Task: estimate the r2SCAN+rVV10 result for Bi3ScS6 (P21/m).
Answer: electric field gradient V_zz at Sc 0.87 ×10²¹ V/m², EFG asymmetry parameter η at the Sc site 0.80, magnitude of the Sc quadrupole coupling constant 4.65 MHz and maximum scandium nuclear quadrupole resonance (NQR) frequency 0.927 MHz

Task: estimate the r2SCAN+rVV10 result for Sr2SeS (P4/mmm, tetragonal).
Answer: electric field gradient V_zz at Se 0.00 ×10²¹ V/m², electric field gradient V_zz at S -0.009 ×10²¹ V/m², EFG asymmetry parameter η at the S site 0.00, magnitude of the S quadrupole coupling constant 0.015 MHz and maximum sulfur nuclear quadrupole resonance (NQR) frequency 0.007 MHz